With PBE, we obtain for Ta2H (space group C2/m) a N(E) within ~0.2 eV of EF of 0.530 states/eV per atom and a ⟨vF⟩ of 5.367 10⁵ m/s.
With LDA, we obtain for rocksalt hafnium nitride a N(E) within ~0.2 eV of EF of 0.292 states/eV per atom, a ⟨vF⟩ of 11.28 10⁵ m/s, a shear modulus (VRH average) of 180.9 GPa, a modulus of elasticity (Hill average) of 454.4 GPa, a stiffness matrix element C11 of 697.5 GPa and a stiffness matrix element C12 of 116.6 GPa. Experimentally, HfN (Fm-3m) has a shear modulus of 202 GPa (cubic), a Young's modulus of 420 GPa (ceramic, 298 K, stoichiometric, porosity unknown), a C11 of 679 GPa (rock salt) and a C12 of 119 GPa (rock salt).
Calculations on AgW (space group Cmmm) (external pressure of 5 GPa) with rVV10 yield a N(E) within ~0.2 eV of EF of 0.690 states/eV per atom and a ⟨vF⟩ of 5.696 10⁵ m/s.
With PBEsol, we obtain for AgCu₃In₂ (space group Amm2) (biaxially strained by +1.2% in the (001) plane) a N(E) within ~0.2 eV of EF of 0.261 states/eV per atom and an average of the two in-plane principal stresses (tension taken as positive) of 1.592 GPa.
With vdW-DF-cx, we obtain for TiCrN2 (space group P3m1) (+0.75% uniaxial strain along [0001]) a N(E) within ~0.2 eV of EF of 0.662 states/eV per atom, a ⟨vF⟩ of 3.359 10⁵ m/s, an electron spin polarization in an energy window around EF of -17.73 % and a maximum local spin moment of 2.075 Bohr magnetons.
With PBEsol, we obtain for TiCoCuAl (space group P4mm) a N(E) within ~0.2 eV of EF of 0.728 states/eV per atom and a ⟨vF⟩ of 2.831 10⁵ m/s.
Calculations on PtS₂Se₂W (space group P3̄m1) with PBE+D3(BJ) (remark: doubtful) yield a N(E) within ~0.2 eV of EF of 0.200 states/eV per atom.
Calculations on N₄Nb₂TaTi (space group P3m1) with LDA yield a N(E) within ~0.2 eV of EF of 0.359 states/eV per atom.